First-principles data

Q: What does DFT (r2SCAN) give for V₆AlSb (Pm-3, cubic)?
A: The plasma energy is 2.83 eV, the rms band velocity at the Fermi level is 1.98 ×10⁵ m/s, the product of resistivity and mean free path is 13.7 ×10⁻¹⁶ Ω m² and the spin polarisation of the current is -30 %.

Q: What does DFT (r2SCAN) give for Ba₃IrIn₂ (C2/c, monoclinic)?
A: The plasma energy is 2.07 eV, the rms band velocity at the Fermi level is 2.90 ×10⁵ m/s, the product of resistivity and mean free path is 35.9 ×10⁻¹⁶ Ω m², the lowest Drude plasma frequency is 1.38 eV, the maximum plasma frequency is 2.90 eV and the product of resistivity and electron mean free path along the most favourable axis is 20.0 ×10⁻¹⁶ Ω m².

Q: What does DFT (r2SCAN) give for LaYPd₂Ga₂ (P-3m1, trigonal)?
A: The plasma energy is 4.18 eV, the rms band velocity at the Fermi level is 4.22 ×10⁵ m/s, the product of resistivity and mean free path is 12.8 ×10⁻¹⁶ Ω m², the lowest Drude plasma frequency is 3.95 eV, the maximum plasma frequency is 4.29 eV and the product of resistivity and electron mean free path along the most favourable axis is 12.4 ×10⁻¹⁶ Ω m².

Q: What does DFT (r2SCAN) give for Ti₆CoNi₅ (C2/m, monoclinic)?
A: The plasma energy is 2.92 eV, the rms band velocity at the Fermi level is 2.45 ×10⁵ m/s, the product of resistivity and mean free path is 16.1 ×10⁻¹⁶ Ω m², the lowest Drude plasma frequency is 2.09 eV, the maximum plasma frequency is 3.46 eV and the product of resistivity and electron mean free path along the most favourable axis is 12.0 ×10⁻¹⁶ Ω m².

Q: What does DFT (r2SCAN) give for NiPd₃Ge₂ (Ibam, orthorhombic)?
A: The plasma energy is 3.07 eV, the rms band velocity at the Fermi level is 5.73 ×10⁵ m/s, the product of resistivity and mean free path is 31.9 ×10⁻¹⁶ Ω m², the lowest Drude plasma frequency is 2.89 eV, the maximum plasma frequency is 3.23 eV and the product of resistivity and electron mean free path along the most favourable axis is 28.4 ×10⁻¹⁶ Ω m².

Task: estimate the DFT (r2SCAN) result for VCoB (Pmma, orthorhombic).
Answer: plasma energy 2.35 eV, rms band velocity at the Fermi level 2.18 ×10⁵ m/s, product of resistivity and mean free path 21.8 ×10⁻¹⁶ Ω m², lowest Drude plasma frequency 1.53 eV, maximum plasma frequency 3.21 eV and product of resistivity and electron mean free path along the most favourable axis 12.7 ×10⁻¹⁶ Ω m²

Task: estimate the DFT (r2SCAN) result for Y₃Mg₄S₈ (C2/m, monoclinic).
Answer: plasma energy 2.56 eV, rms band velocity at the Fermi level 5.90 ×10⁵ m/s, product of resistivity and mean free path 46.3 ×10⁻¹⁶ Ω m², lowest Drude plasma frequency 1.48 eV, maximum plasma frequency 3.08 eV and product of resistivity and electron mean free path along the most favourable axis 33.6 ×10⁻¹⁶ Ω m²

Q: What does DFT (r2SCAN) give for PdAuZn₄ (C2/m, monoclinic)?
A: The plasma energy is 7.65 eV, the rms band velocity at the Fermi level is 9.99 ×10⁵ m/s, the product of resistivity and mean free path is 9.05 ×10⁻¹⁶ Ω m², the lowest Drude plasma frequency is 6.77 eV, the maximum plasma frequency is 8.28 eV and the product of resistivity and electron mean free path along the most favourable axis is 8.08 ×10⁻¹⁶ Ω m².

Q: What does DFT (r2SCAN) give for Hf₃Ru₄Ge (Pmmm, orthorhombic)?
A: The plasma energy is 1.72 eV, the rms band velocity at the Fermi level is 4.96 ×10⁵ m/s, the product of resistivity and mean free path is 88.5 ×10⁻¹⁶ Ω m², the lowest Drude plasma frequency is 1.52 eV, the maximum plasma frequency is 2.03 eV and the product of resistivity and electron mean free path along the most favourable axis is 64.7 ×10⁻¹⁶ Ω m².

Task: estimate the DFT (r2SCAN) result for Sc₂NiGeSi (C2/m, monoclinic).
Answer: plasma energy 2.68 eV, rms band velocity at the Fermi level 3.24 ×10⁵ m/s, product of resistivity and mean free path 23.6 ×10⁻¹⁶ Ω m², lowest Drude plasma frequency 2.28 eV, maximum plasma frequency 3.03 eV and product of resistivity and electron mean free path along the most favourable axis 19.1 ×10⁻¹⁶ Ω m²

Q: What does DFT (r2SCAN) give for Nb₃V₂Mo₃ (Immm, orthorhombic)?
A: The plasma energy is 5.97 eV, the rms band velocity at the Fermi level is 5.26 ×10⁵ m/s, the product of resistivity and mean free path is 7.85 ×10⁻¹⁶ Ω m², the lowest Drude plasma frequency is 4.37 eV, the maximum plasma frequency is 7.16 eV and the product of resistivity and electron mean free path along the most favourable axis is 5.61 ×10⁻¹⁶ Ω m².

Task: estimate the DFT (r2SCAN) result for La₃Sc₂Mg₃ (Immm, orthorhombic).
Answer: plasma energy 2.02 eV, rms band velocity at the Fermi level 1.99 ×10⁵ m/s, product of resistivity and mean free path 26.5 ×10⁻¹⁶ Ω m², lowest Drude plasma frequency 0.84 eV, maximum plasma frequency 2.50 eV and product of resistivity and electron mean free path along the most favourable axis 18.7 ×10⁻¹⁶ Ω m²

Q: What does DFT (r2SCAN) give for Pd2In2Sn (Pmmn)?
A: The plasma energy is 5.79 eV, the rms band velocity at the Fermi level is 9.68 ×10⁵ m/s, the product of resistivity and mean free path is 14.7 ×10⁻¹⁶ Ω m², the lowest Drude plasma frequency is 4.60 eV, the maximum plasma frequency is 6.32 eV and the product of resistivity and electron mean free path along the most favourable axis is 12.4 ×10⁻¹⁶ Ω m².

Task: estimate the DFT (r2SCAN) result for Cu₅AuGa₂ (I4/mmm, tetragonal).
Answer: plasma energy 8.05 eV, rms band velocity at the Fermi level 10.6 ×10⁵ m/s, product of resistivity and mean free path 8.29 ×10⁻¹⁶ Ω m², lowest Drude plasma frequency 7.79 eV, maximum plasma frequency 8.17 eV and product of resistivity and electron mean free path along the most favourable axis 8.22 ×10⁻¹⁶ Ω m²

Task: estimate the DFT (r2SCAN) result for Ce₂NiN₂ (I4/mmm, tetragonal).
Answer: plasma energy 1.97 eV, rms band velocity at the Fermi level 1.79 ×10⁵ m/s, product of resistivity and mean free path 33.5 ×10⁻¹⁶ Ω m², lowest Drude plasma frequency 1.14 eV, maximum plasma frequency 2.28 eV and product of resistivity and electron mean free path along the most favourable axis 28.6 ×10⁻¹⁶ Ω m²

Q: What does DFT (r2SCAN) give for CaY₂In (P4/mmm, tetragonal)?
A: The plasma energy is 2.75 eV, the rms band velocity at the Fermi level is 3.86 ×10⁵ m/s, the product of resistivity and mean free path is 26.2 ×10⁻¹⁶ Ω m², the lowest Drude plasma frequency is 1.92 eV, the maximum plasma frequency is 3.08 eV and the product of resistivity and electron mean free path along the most favourable axis is 20.9 ×10⁻¹⁶ Ω m².